First-principles data

- aqueous [Ir(C6H5N3)(H2O)5]³⁺ ion, octahedral, singlet, ligand bound by 1 ring N, protonated at ring N; ligand, in any protonation state: benzotriazole: ωB97M-V/SMD//B3LYP-D4 with no outer waters ligand ring N–Ir Wiberg bond order 0.53, WBI_min(Ir–OH2) 0.32, highest Wiberg bond index (WBI) between Ir and a coordinated water molecule 0.39